Relaxed structures from a DFT study of interstitial B at the Si core of the basal 30° Shockley partial in SiC (P63mc)

They can include metastable forms and reference structures, such as a clean host or a free molecule. Learned potentials proposed many of the starting structures, and made any amorphous part.

The defect in the dipole's cell (BC448Si448, charge +3), relaxed in r2SCAN:
897
Lattice="19.1785 -20.1684 -0.681 18.2296 20.1684 0.7312 0 0 12.3107" pbc="T T T"
C 20.71 -0.311 0.027
Si 11.868 0.266 0.048
Si 17.143 0.312 0.039
Si 20.812 -2.203 0.142
C 15.398 -0.33 0.092
C 17.271 -17.957 0.179
Si 20.839 -17.331 0.188
C 20.888 -15.441 0.244
C 20.898 -5.352 0.247
Si 19.102 -4.731 0.234
C 19.054 -2.833 0.165
C 24.462 -2.766 0.193
Si 15.49 -2.219 0.197
Si 26.249 -2.15 0.241
C 15.554 -15.434 0.279
Si 19.119 -14.807 0.254
C 19.142 -12.912 0.288
C 24.503 -12.925 0.311
Si 15.59 -12.284 0.324
Si 20.928 -12.289 0.289
C 15.593 -10.403 0.326
C 20.933 -10.396 0.302
Si 17.371 -9.77 0.302
Si 22.715 -9.765 0.323
C 17.363 -7.878 0.286
C 22.707 -7.859 0.319
Si 15.582 -7.26 0.301
Si 20.917 -7.247 0.286
C 15.563 -5.375 0.274
Si 13.781 -4.755 0.314
Si 24.482 -4.694 0.28
C 13.743 -2.863 0.278
Si 10.25 -2.317 0.338
C 13.806 -12.904 0.365
C 10.258 -10.392 0.431
C 26.289 -10.402 0.382
Si 12.039 -9.771 0.378
Si 28.072 -9.773 0.446
C 12.034 -7.893 0.359
Si 10.254 -7.282 0.42
Si 26.287 -7.22 0.389
C 10.25 -5.414 0.423
C 26.287 -5.291 0.357
C 28.069 -7.853 0.469
Si 8.479 -4.783 0.496
Si 29.902 -4.715 0.535
C 8.487 -2.906 0.534
C 31.675 -5.351 0.585
C 29.943 -2.811 0.595
Si 5 -2.22 0.646
Si 8.667 0.249 0.591
B 26.854 1.012 0.627
C 3.22 -2.844 0.66
Si 31.766 -2.197 0.674
C 5.074 -0.327 0.745
C 31.885 -0.297 0.822
Si 3.327 0.313 0.771
Si 35.43 0.322 0.822
Si 30.161 0.351 0.881
C 3.426 2.203 0.868
Si 7.051 2.788 0.935
Si 33.752 2.85 0.948
C 8.848 2.115 0.988
C 30.211 2.242 1.015
C 7.091 4.686 0.993
Si 5.305 5.338 0.961
Si 7.113 7.858 1.038
Si 10.698 5.296 1.12
Si 32.028 5.382 1.067
C 10.691 7.212 1.121
Si 28.519 2.971 1.206
C 28.486 4.81 1.173
C 26.709 7.294 1.24
Si 12.473 7.851 1.204
Si 28.489 7.912 1.179
C 12.465 9.755 1.212
Si 24.926 10.405 1.232
C 24.93 12.281 1.225
Si 12.476 12.916 1.24
C 12.498 4.684 1.258
C 23.187 4.75 1.336
Si 16.074 5.351 1.33
Si 26.712 5.43 1.262
C 16.053 7.247 1.284
C 21.386 7.264 1.314
Si 17.826 7.879 1.306
Si 23.15 7.904 1.292
C 17.819 9.766 1.292
C 23.15 9.777 1.269
Si 14.25 10.388 1.258
Si 19.596 10.402 1.293
C 14.254 12.291 1.276
C 19.604 12.293 1.298
Si 17.829 12.915 1.304
Si 23.159 12.912 1.27
C 17.854 14.805 1.332
C 23.175 14.792 1.299
Si 16.085 15.436 1.328
Si 21.411 15.433 1.333
C 14.341 2.19 1.426
C 19.709 2.216 1.439
C 25.016 2.25 1.359
Si 12.522 2.786 1.355
Si 17.911 2.84 1.434
Si 23.195 2.875 1.393
C 17.866 4.727 1.364
Si 21.394 5.379 1.352
C 16.132 17.334 1.385
Si 17.928 17.963 1.406
C 23.36 -0.302 1.539
Si 19.803 0.323 1.548
C 18.004 19.859 1.483
C 18.064 -0.321 1.585
Si 14.45 0.299 1.604
Si 25.055 0.356 1.581
C 19.932 -17.959 1.712
Si 18.174 -17.326 1.729
C 16.396 -2.846 1.736
C 21.738 -2.82 1.701
Si 18.148 -2.211 1.692
Si 23.503 -2.199 1.704
C 12.664 -0.351 1.696
C 18.217 -15.439 1.787
Si 16.454 -14.801 1.819
Si 21.796 -14.814 1.792
C 21.82 -12.914 1.826
Si 18.256 -12.288 1.832
Si 23.608 -12.295 1.848
C 18.261 -10.4 1.839
Si 20.04 -9.768 1.838
C 14.695 -7.881 1.849
C 20.032 -7.87 1.826
Si 18.247 -7.253 1.818
C 18.227 -5.364 1.784
C 23.587 -5.326 1.818
Si 16.44 -4.739 1.796
Si 21.781 -4.723 1.779
C 27.203 -2.716 1.837
Si 12.828 -2.233 1.809
C 16.472 -12.912 1.853
Si 12.929 -12.269 1.916
C 12.928 -10.398 1.909
C 23.611 -10.394 1.867
Si 14.705 -9.768 1.868
Si 25.395 -9.764 1.911
C 25.39 -7.845 1.917
Si 12.914 -7.264 1.885
Si 23.599 -7.234 1.859
C 12.895 -5.379 1.869
Si 11.114 -4.756 1.945
Si 27.193 -4.673 1.907
Si 9.365 -9.77 1.98
C 9.363 -7.899 1.964
Si 7.59 -7.272 2.024
Si 28.967 -7.235 2.027
C 7.599 -5.4 2.045
C 28.974 -5.32 2.04
C 11.068 -2.832 1.952
Si 5.839 -4.748 2.103
Si 32.588 -4.728 2.147
Si 7.666 -2.258 2.116
Si 29.038 -2.159 2.115
C 5.877 -2.856 2.16
C 32.635 -2.827 2.209
Si 2.351 -2.208 2.209
C 7.827 -0.367 2.194
Si 34.441 -2.204 2.251
C 2.419 -0.313 2.287
C 34.527 -0.307 2.35
Si 0.671 0.32 2.307
Si 6.027 0.288 2.273
C 29.188 -0.258 2.367
Si 32.783 0.331 2.375
Si 27.554 0.604 2.439
C 6.126 2.176 2.441
Si 4.346 2.82 2.424
C 32.854 2.22 2.483
C 4.395 4.714 2.483
Si 9.78 2.727 2.618
Si 31.12 2.875 2.558
C 9.792 4.646 2.624
C 31.128 4.753 2.613
Si 8.002 5.308 2.556
C 8.009 7.222 2.582
Si 9.793 7.846 2.65
Si 29.381 5.427 2.706
C 29.376 7.293 2.709
C 9.788 9.756 2.675
Si 11.571 10.388 2.741
C 27.628 2.408 2.78
C 25.824 4.807 2.818
Si 13.393 5.329 2.799
C 13.376 7.232 2.758
C 24.042 7.286 2.829
Si 15.153 7.866 2.81
Si 25.815 7.913 2.786
C 15.145 9.76 2.804
C 20.487 9.771 2.831
C 25.816 9.778 2.763
Si 16.925 10.395 2.827
Si 22.261 10.407 2.812
C 11.57 12.301 2.765
C 16.933 12.292 2.838
C 22.269 12.291 2.812
Si 15.155 12.913 2.824
Si 20.496 12.917 2.838
C 11.608 2.136 2.897
C 22.362 2.228 2.949
Si 25.854 2.961 2.879
C 15.191 4.714 2.869
C 20.529 4.736 2.902
Si 18.739 5.365 2.895
Si 24.045 5.413 2.861
C 18.722 7.256 2.853
Si 20.49 7.89 2.851
C 15.18 14.808 2.852
C 20.517 14.802 2.866
Si 18.752 15.436 2.881
C 18.795 17.33 2.936
C 17.038 2.206 2.981
Si 15.235 2.825 2.953
Si 20.565 2.853 2.965
C 15.405 -0.334 3.135
C 20.714 -0.313 3.107
C 26.033 -0.267 3.098
Si 17.145 0.311 3.095
Si 22.446 0.34 3.077
C 19.055 -2.833 3.245
Si 20.815 -2.205 3.223
C 17.273 -17.956 3.259
Si 20.841 -17.331 3.263
C 20.889 -15.441 3.321
Si 19.119 -14.807 3.331
C 15.564 -5.376 3.349
C 20.899 -5.351 3.324
Si 19.103 -4.731 3.312
C 13.744 -2.867 3.335
C 24.447 -2.792 3.276
Si 15.49 -2.222 3.262
Si 26.228 -2.155 3.319
Si 11.791 0.255 3.297
C 15.555 -15.433 3.358
C 13.807 -12.902 3.444
C 19.142 -12.912 3.366
C 24.5 -12.922 3.389
Si 15.59 -12.283 3.4
Si 20.929 -12.289 3.366
C 15.593 -10.403 3.4
C 20.933 -10.396 3.379
Si 17.372 -9.77 3.379
Si 22.715 -9.765 3.4
C 12.034 -7.893 3.436
C 17.363 -7.878 3.362
C 22.708 -7.858 3.395
Si 15.583 -7.26 3.378
Si 20.918 -7.247 3.363
C 26.283 -5.3 3.435
Si 13.782 -4.757 3.386
Si 24.476 -4.703 3.361
C 10.258 -10.39 3.51
C 26.289 -10.402 3.459
Si 12.039 -9.77 3.455
Si 28.072 -9.774 3.524
C 28.068 -7.856 3.548
Si 10.254 -7.284 3.488
Si 26.286 -7.223 3.467
C 10.249 -5.416 3.493
Si 8.477 -4.788 3.585
Si 29.896 -4.708 3.606
C 8.475 -2.917 3.645
Si 10.229 -2.315 3.598
C 31.671 -5.347 3.661
C 3.221 -2.844 3.731
C 29.93 -2.794 3.657
Si 5.002 -2.22 3.716
Si 31.753 -2.194 3.747
C 5.084 -0.326 3.788
Si 3.332 0.313 3.827
Si 8.594 0.263 3.84
C 31.847 -0.292 3.888
Si 35.429 0.322 3.902
Si 30.119 0.374 3.924
C 3.429 2.203 3.942
Si 7.037 2.803 4.02
Si 33.754 2.851 4.028
Si 5.301 5.343 4.039
C 8.813 2.139 4.084
C 30.217 2.25 4.1
C 7.083 4.696 4.072
Si 32.029 5.384 4.147
Si 7.112 7.857 4.115
C 10.219 -0.506 4.161
Si 10.699 5.296 4.195
C 10.691 7.212 4.197
Si 28.518 2.973 4.259
C 12.504 4.689 4.33
C 28.49 4.82 4.269
Si 26.713 5.435 4.338
C 26.71 7.3 4.32
Si 12.473 7.85 4.281
Si 28.489 7.915 4.26
C 12.466 9.754 4.29
C 23.15 9.779 4.347
Si 14.249 10.388 4.336
Si 24.926 10.406 4.309
C 24.93 12.283 4.302
Si 12.474 12.918 4.318
Si 23.159 12.913 4.346
C 24.995 2.269 4.422
Si 12.535 2.796 4.426
C 17.864 4.726 4.441
C 23.181 4.758 4.412
Si 16.072 5.35 4.408
Si 21.395 5.382 4.43
C 16.052 7.246 4.361
C 21.384 7.267 4.392
Si 17.825 7.879 4.384
Si 23.149 7.906 4.369
C 17.818 9.766 4.369
Si 19.595 10.402 4.371
C 14.253 12.292 4.353
C 19.604 12.293 4.376
Si 17.829 12.915 4.382
C 17.854 14.805 4.411
C 23.175 14.793 4.372
Si 16.085 15.436 4.406
Si 21.412 15.433 4.408
C 14.358 2.192 4.498
C 19.703 2.215 4.516
Si 17.907 2.838 4.511
Si 23.207 2.881 4.47
C 16.133 17.333 4.464
Si 17.928 17.963 4.485
C 23.371 -0.292 4.635
Si 19.789 0.321 4.625
Si 25.084 0.39 4.568
C 18.003 19.859 4.565
C 18.042 -0.32 4.66
Si 14.535 0.298 4.666
C 19.936 -17.959 4.789
Si 18.176 -17.326 4.806
C 16.384 -2.843 4.814
C 21.738 -2.819 4.781
Si 18.14 -2.21 4.769
Si 23.502 -2.189 4.781
C 12.848 -0.367 4.753
C 18.218 -15.438 4.865
Si 16.455 -14.8 4.897
Si 21.793 -14.81 4.871
C 16.471 -12.91 4.931
C 21.818 -12.912 4.904
Si 18.256 -12.287 4.91
Si 23.608 -12.295 4.926
C 18.26 -10.4 4.917
C 23.61 -10.395 4.946
Si 14.71 -9.774 4.946
Si 20.04 -9.768 4.916
C 14.706 -7.893 4.926
C 20.031 -7.87 4.903
Si 18.246 -7.253 4.896
Si 23.598 -7.236 4.939
C 12.928 -5.419 4.947
C 18.223 -5.363 4.861
C 23.584 -5.333 4.899
Si 16.435 -4.738 4.874
Si 21.781 -4.722 4.857
C 27.195 -2.738 4.911
Si 12.873 -2.26 4.883
Si 12.929 -12.267 4.995
C 12.93 -10.396 4.987
Si 25.394 -9.766 4.989
C 9.366 -7.891 5.043
C 25.389 -7.848 4.996
Si 12.931 -7.284 4.963
Si 11.154 -4.836 5.019
Si 27.189 -4.68 4.984
C 11.168 -3.008 5.021
Si 9.367 -9.766 5.058
Si 7.589 -7.274 5.103
Si 28.968 -7.235 5.103
C 7.591 -5.405 5.126
C 28.975 -5.319 5.115
Si 5.83 -4.754 5.182
Si 32.585 -4.727 5.222
C 5.844 -2.869 5.24
Si 7.603 -2.25 5.198
Si 29.023 -2.183 5.185
C 32.63 -2.824 5.281
Si 2.359 -2.208 5.286
Si 34.437 -2.203 5.326
C 7.615 -0.357 5.294
C 2.44 -0.313 5.362
C 29.157 -0.272 5.421
C 34.514 -0.306 5.421
Si 0.682 0.319 5.382
Si 5.93 0.304 5.365
Si 32.767 0.334 5.442
C 6.102 2.189 5.521
Si 4.336 2.832 5.505
C 32.852 2.221 5.561
Si 31.119 2.877 5.632
C 4.389 4.722 5.561
Si 8.003 5.309 5.633
Si 9.799 2.74 5.686
C 9.798 4.653 5.7
C 31.129 4.754 5.692
C 8.009 7.223 5.66
Si 9.794 7.845 5.728
Si 27.608 0.545 5.789
C 27.593 2.339 5.801
Si 29.383 5.435 5.782
C 13.375 7.229 5.837
C 29.379 7.299 5.791
C 9.788 9.755 5.753
C 25.817 9.782 5.841
Si 11.571 10.388 5.819
C 11.57 12.301 5.842
C 10.245 -0.515 5.899
Si 25.82 2.942 5.932
C 25.825 4.796 5.893
Si 13.391 5.326 5.88
Si 24.044 5.411 5.935
C 18.721 7.257 5.93
C 24.043 7.286 5.906
Si 15.152 7.866 5.888
Si 20.489 7.891 5.928
Si 25.815 7.916 5.863
C 15.144 9.76 5.882
C 20.487 9.773 5.909
Si 16.925 10.395 5.905
Si 22.261 10.409 5.89
C 16.932 12.292 5.916
C 22.27 12.294 5.889
Si 15.154 12.913 5.902
Si 20.497 12.918 5.915
C 15.178 14.809 5.929
C 20.519 14.803 5.943
C 11.639 2.155 5.957
C 22.351 2.232 6.021
Si 15.232 2.824 6.034
Si 20.563 2.854 6.04
C 15.19 4.713 5.95
C 20.525 4.738 5.978
Si 18.738 5.366 5.972
Si 18.754 15.437 5.958
C 18.8 17.331 6.013
C 26.046 -0.263 6.148
Si 22.429 0.34 6.139
C 17.036 2.206 6.063
C 15.396 -0.33 6.247
C 20.698 -0.312 6.177
Si 11.868 0.266 6.204
Si 17.142 0.312 6.193
C 17.272 -17.956 6.335
Si 20.84 -17.331 6.343
C 19.051 -2.834 6.319
Si 20.808 -2.203 6.297
C 15.555 -15.433 6.436
C 20.889 -15.441 6.399
Si 19.119 -14.806 6.41
C 19.142 -12.912 6.444
Si 20.928 -12.289 6.444
C 17.363 -7.878 6.441
Si 20.917 -7.247 6.441
C 15.563 -5.376 6.43
C 20.897 -5.353 6.401
Si 19.102 -4.731 6.388
Si 24.475 -4.704 6.438
C 13.743 -2.863 6.433
C 24.445 -2.791 6.354
Si 15.49 -2.219 6.352
Si 26.228 -2.167 6.388
C 13.806 -12.904 6.523
C 24.502 -12.925 6.467
Si 15.59 -12.284 6.48
C 15.593 -10.403 6.481
C 20.933 -10.397 6.457
C 26.289 -10.402 6.538
Si 12.039 -9.771 6.534
Si 17.371 -9.77 6.458
Si 22.715 -9.765 6.478
C 12.034 -7.893 6.514
C 22.707 -7.861 6.473
Si 15.583 -7.26 6.456
Si 26.285 -7.225 6.545
C 26.281 -5.304 6.514
Si 13.781 -4.755 6.469
Si 10.25 -2.317 6.493
C 10.258 -10.392 6.589
Si 28.072 -9.775 6.602
C 28.068 -7.856 6.625
Si 10.254 -7.282 6.575
C 10.25 -5.413 6.578
C 31.671 -5.347 6.738
Si 8.479 -4.783 6.651
Si 29.896 -4.709 6.682
C 8.487 -2.906 6.69
C 29.927 -2.793 6.732
Si 8.667 0.248 6.746
C 3.22 -2.844 6.815
Si 5 -2.22 6.802
Si 31.751 -2.198 6.821
C 5.074 -0.327 6.9
Si 3.328 0.313 6.926
C 31.843 -0.295 6.96
Si 35.431 0.323 6.97
Si 30.12 0.374 7.026
C 3.426 2.203 7.023
C 8.848 2.115 7.143
Si 7.051 2.788 7.09
Si 33.752 2.852 7.104
C 7.091 4.686 7.148
Si 5.305 5.338 7.116
C 30.201 2.249 7.169
Si 32.029 5.382 7.223
Si 7.113 7.857 7.193
Si 28.491 2.958 7.315
C 28.481 4.805 7.329
Si 10.698 5.295 7.276
C 10.691 7.212 7.277
Si 28.487 7.912 7.337
C 12.498 4.684 7.414
Si 26.707 5.433 7.408
C 16.053 7.247 7.439
C 26.709 7.298 7.395
Si 12.473 7.851 7.359
Si 23.148 7.906 7.445
C 12.465 9.754 7.367
C 17.818 9.767 7.447
C 23.15 9.779 7.425
Si 14.249 10.388 7.413
Si 19.595 10.402 7.448
Si 24.925 10.405 7.388
C 14.253 12.292 7.431
C 24.929 12.281 7.381
Si 12.474 12.918 7.395
Si 23.159 12.912 7.426
C 24.979 2.263 7.486
Si 12.523 2.786 7.511
Si 23.199 2.88 7.538
C 17.865 4.727 7.519
C 23.177 4.758 7.488
Si 16.073 5.351 7.485
Si 21.393 5.382 7.505
C 21.383 7.268 7.469
Si 17.825 7.879 7.461
C 19.604 12.294 7.453
Si 17.829 12.915 7.459
C 17.854 14.805 7.487
C 23.175 14.792 7.455
Si 16.086 15.436 7.482
Si 21.412 15.433 7.488
C 16.134 17.334 7.536
Si 25.048 0.378 7.609
C 14.342 2.19 7.581
C 19.704 2.217 7.593
Si 17.91 2.84 7.589
Si 17.929 17.963 7.559
C 18.004 19.859 7.635
C 18.058 -0.322 7.739
C 23.337 -0.293 7.684
Si 19.796 0.322 7.701
Si 18.146 -2.211 7.847
Si 14.45 0.299 7.76
C 19.932 -17.959 7.867
Si 18.174 -17.326 7.884
C 18.217 -15.439 7.943
Si 21.796 -14.814 7.948
C 18.226 -5.364 7.939
Si 21.778 -4.723 7.934
C 16.395 -2.847 7.892
C 21.729 -2.822 7.856
Si 23.49 -2.186 7.85
C 12.664 -0.351 7.852
Si 16.455 -14.801 7.975
C 16.472 -12.912 8.009
C 21.82 -12.914 7.981
Si 18.256 -12.288 7.988
Si 23.608 -12.295 8.004
C 18.261 -10.401 7.995
C 23.611 -10.394 8.023
Si 14.704 -9.77 8.023
Si 20.04 -9.768 7.994
C 14.694 -7.882 8.004
C 20.032 -7.87 7.982
Si 12.914 -7.264 8.041
Si 18.247 -7.253 7.974
Si 23.597 -7.237 8.016
C 12.895 -5.38 8.025
C 23.582 -5.335 7.976
Si 16.439 -4.74 7.951
C 27.197 -2.739 7.984
Si 12.828 -2.233 7.965
Si 12.927 -12.274 8.073
C 12.926 -10.402 8.064
Si 9.364 -9.77 8.135
Si 25.394 -9.765 8.068
C 9.363 -7.899 8.12
C 25.389 -7.847 8.075
Si 11.114 -4.756 8.101
Si 27.19 -4.679 8.06
C 11.068 -2.832 8.107
Si 7.59 -7.272 8.18
Si 28.968 -7.236 8.18
C 7.599 -5.4 8.201
C 28.975 -5.321 8.191
Si 5.839 -4.748 8.259
Si 32.589 -4.73 8.297
C 5.877 -2.856 8.316
Si 7.666 -2.258 8.271
Si 29.027 -2.177 8.266
C 7.827 -0.367 8.349
C 32.637 -2.828 8.352
Si 2.351 -2.208 8.364
Si 34.443 -2.204 8.399
C 2.419 -0.313 8.441
Si 6.027 0.288 8.429
C 29.168 -0.27 8.514
C 34.528 -0.307 8.49
Si 0.671 0.32 8.46
Si 32.788 0.333 8.51
C 6.126 2.175 8.597
C 32.845 2.219 8.636
Si 4.347 2.82 8.58
C 4.396 4.714 8.639
Si 31.108 2.872 8.705
Si 8.002 5.308 8.712
C 8.009 7.223 8.738
Si 9.781 2.727 8.774
C 9.792 4.646 8.779
C 31.124 4.747 8.77
Si 9.793 7.846 8.805
C 9.788 9.756 8.831
C 27.577 2.371 8.851
Si 29.374 5.411 8.855
C 13.376 7.232 8.914
C 29.371 7.281 8.869
Si 25.814 7.912 8.939
C 25.816 9.777 8.92
Si 11.571 10.388 8.896
C 11.571 12.3 8.92
Si 25.819 2.951 8.978
C 15.192 4.714 9.025
C 25.818 4.802 8.965
Si 13.394 5.329 8.955
Si 24.04 5.414 9.008
C 18.721 7.257 9.008
C 24.041 7.287 8.983
Si 15.153 7.866 8.965
Si 20.489 7.891 9.005
C 15.145 9.76 8.959
C 20.486 9.772 8.987
Si 16.926 10.395 8.983
Si 22.26 10.407 8.968
C 16.933 12.292 8.994
C 22.268 12.291 8.967
Si 15.156 12.912 8.979
Si 20.496 12.917 8.993
C 15.18 14.807 9.006
C 20.517 14.802 9.021
Si 18.752 15.436 9.036
C 25.937 -0.281 9.118
Si 27.586 0.54 9.059
C 11.608 2.136 9.053
C 17.039 2.206 9.138
C 22.352 2.231 9.098
Si 15.236 2.825 9.109
Si 20.562 2.854 9.118
C 20.526 4.738 9.057
Si 18.738 5.365 9.05
C 18.795 17.331 9.09
Si 22.433 0.34 9.208
C 15.405 -0.334 9.292
C 20.702 -0.313 9.261
Si 17.146 0.311 9.251
C 17.27 -17.957 9.412
Si 20.841 -17.332 9.419
C 19.052 -2.834 9.401
C 24.431 -2.799 9.425
Si 15.49 -2.222 9.418
Si 20.81 -2.203 9.376
Si 26.199 -2.155 9.433
C 15.554 -15.435 9.512
C 20.889 -15.441 9.476
Si 19.119 -14.807 9.487
C 19.142 -12.912 9.521
C 24.5 -12.922 9.544
Si 20.929 -12.289 9.522
C 20.933 -10.396 9.535
Si 17.371 -9.771 9.535
C 17.363 -7.879 9.518
Si 15.583 -7.261 9.533
Si 20.917 -7.247 9.52
C 15.564 -5.376 9.504
C 20.898 -5.352 9.481
Si 13.782 -4.757 9.542
Si 19.102 -4.731 9.468
Si 24.47 -4.705 9.514
C 13.744 -2.867 9.49
Si 11.792 0.255 9.453
C 13.807 -12.905 9.599
Si 15.591 -12.284 9.556
C 15.593 -10.404 9.556
C 26.289 -10.402 9.616
Si 12.038 -9.772 9.61
Si 22.715 -9.765 9.557
C 12.034 -7.894 9.591
C 22.707 -7.859 9.553
Si 10.254 -7.284 9.643
Si 26.286 -7.221 9.624
C 10.249 -5.416 9.649
C 26.282 -5.296 9.593
C 10.257 -10.394 9.665
Si 28.072 -9.773 9.68
C 28.068 -7.854 9.703
Si 8.477 -4.788 9.74
C 31.676 -5.351 9.815
Si 29.903 -4.716 9.755
C 8.475 -2.917 9.801
C 29.946 -2.809 9.8
Si 10.229 -2.315 9.754
C 3.22 -2.843 9.886
Si 5.001 -2.22 9.871
Si 31.771 -2.206 9.894
C 5.083 -0.326 9.943
C 31.904 -0.305 10.027
Si 3.331 0.313 9.983
Si 8.595 0.263 9.995
Si 30.197 0.333 10.074
Si 35.429 0.322 10.052
C 3.429 2.203 10.097
C 8.813 2.139 10.239
Si 7.037 2.803 10.175
Si 33.751 2.85 10.181
C 7.083 4.696 10.228
Si 5.302 5.343 10.194
C 10.219 -0.506 10.316
C 30.193 2.224 10.254
Si 32.028 5.381 10.301
Si 7.112 7.857 10.271
Si 28.484 2.937 10.356
C 28.472 4.778 10.432
Si 10.7 5.296 10.35
C 10.691 7.212 10.353
Si 12.473 7.851 10.437
Si 28.487 7.91 10.414
C 12.466 9.754 10.445
C 12.504 4.689 10.485
Si 26.704 5.425 10.482
C 16.052 7.246 10.517
C 21.384 7.267 10.547
C 26.709 7.29 10.474
Si 17.825 7.879 10.539
Si 23.149 7.905 10.523
C 17.818 9.766 10.525
C 23.15 9.777 10.503
Si 14.25 10.388 10.491
Si 19.595 10.402 10.527
Si 24.925 10.405 10.464
C 14.255 12.291 10.509
C 19.604 12.293 10.532
C 24.93 12.282 10.457
Si 12.477 12.916 10.472
Si 17.829 12.915 10.537
Si 23.159 12.913 10.501
C 23.175 14.793 10.527
Si 25.048 0.385 10.632
C 24.991 2.266 10.552
Si 12.536 2.796 10.582
Si 23.196 2.882 10.611
C 17.865 4.726 10.597
C 23.18 4.757 10.566
Si 16.072 5.35 10.563
Si 21.393 5.382 10.583
C 17.853 14.806 10.566
Si 16.085 15.436 10.56
Si 21.412 15.433 10.563
C 16.132 17.334 10.616
Si 17.927 17.963 10.638
C 14.358 2.192 10.653
C 19.706 2.216 10.674
Si 17.908 2.838 10.668
C 18.002 19.859 10.717
C 18.044 -0.32 10.819
C 23.353 -0.295 10.777
Si 14.536 0.298 10.822
Si 19.792 0.321 10.781
C 19.935 -17.96 10.944
C 21.736 -2.82 10.937
Si 18.14 -2.21 10.925
Si 23.498 -2.188 10.928
C 12.849 -0.367 10.909
Si 18.175 -17.328 10.961
C 18.217 -15.439 11.02
Si 21.793 -14.81 11.026
C 18.223 -5.363 11.017
Si 16.435 -4.738 11.029
Si 21.78 -4.721 11.013
C 16.385 -2.842 10.97
Si 12.873 -2.26 11.039
Si 16.454 -14.801 11.052
C 16.471 -12.912 11.086
C 21.818 -12.912 11.059
Si 12.928 -12.27 11.148
Si 18.256 -12.288 11.065
Si 23.608 -12.295 11.082
C 12.928 -10.399 11.141
C 18.26 -10.4 11.073
C 23.611 -10.394 11.102
Si 14.709 -9.775 11.101
Si 20.04 -9.768 11.071
Si 25.395 -9.764 11.145
C 14.706 -7.894 11.082
C 20.03 -7.87 11.059
Si 12.931 -7.284 11.118
Si 18.245 -7.253 11.052
Si 23.598 -7.234 11.096
C 12.928 -5.419 11.102
C 23.585 -5.328 11.057
Si 27.193 -4.667 11.135
C 27.208 -2.695 11.059
Si 9.366 -9.767 11.213
C 9.366 -7.892 11.198
C 25.389 -7.845 11.152
Si 11.154 -4.836 11.175
C 11.168 -3.008 11.177
Si 7.589 -7.274 11.258
Si 28.968 -7.232 11.258
C 7.591 -5.405 11.281
C 28.978 -5.312 11.27
Si 5.829 -4.754 11.337
Si 29.083 -2.208 11.345
Si 27.78 0.403 11.312
Si 32.588 -4.73 11.378
C 5.844 -2.869 11.395
C 32.634 -2.827 11.438
Si 2.358 -2.208 11.441
Si 7.603 -2.25 11.353
C 7.615 -0.357 11.449
Si 34.441 -2.204 11.482
C 2.438 -0.313 11.517
Si 0.679 0.318 11.538
Si 5.93 0.304 11.52
C 29.358 -0.333 11.621
C 34.527 -0.307 11.577
Si 32.786 0.33 11.606
C 6.101 2.189 11.677
C 32.847 2.218 11.712
Si 4.336 2.832 11.66
C 4.389 4.722 11.717
Si 9.799 2.74 11.841
Si 31.111 2.871 11.789
C 31.127 4.749 11.843
Si 8.004 5.309 11.789
C 8.009 7.223 11.815
C 9.798 4.653 11.856
Si 29.382 5.423 11.936
C 29.376 7.289 11.94
Si 9.794 7.846 11.883
C 9.788 9.756 11.908
Si 13.391 5.326 12.036
C 13.375 7.229 11.993
Si 15.153 7.865 12.043
Si 25.817 7.912 12.018
C 15.144 9.759 12.037
C 25.817 9.778 11.996
Si 11.571 10.389 11.974
Si 22.261 10.408 12.046
C 11.57 12.302 11.997
C 22.269 12.293 12.045
C 10.245 -0.515 12.055
C 11.638 2.155 12.112
C 27.55 2.219 12.055
Si 25.776 2.953 12.061
C 15.19 4.713 12.106
C 20.529 4.736 12.135
C 25.831 4.788 12.05
Si 18.739 5.365 12.128
Si 24.039 5.408 12.09
C 18.722 7.256 12.085
C 24.046 7.281 12.062
Si 20.49 7.89 12.083
C 20.487 9.772 12.065
Si 16.925 10.394 12.061
C 16.933 12.292 12.072
Si 15.156 12.912 12.057
Si 20.496 12.918 12.071
C 15.18 14.808 12.085
C 20.519 14.803 12.099
Si 18.753 15.437 12.114
C 26.107 -0.183 12.19
C 17.037 2.206 12.22
C 22.365 2.231 12.179
Si 15.232 2.824 12.19
Si 20.566 2.853 12.197
C 18.798 17.332 12.168
Si 22.442 0.341 12.289
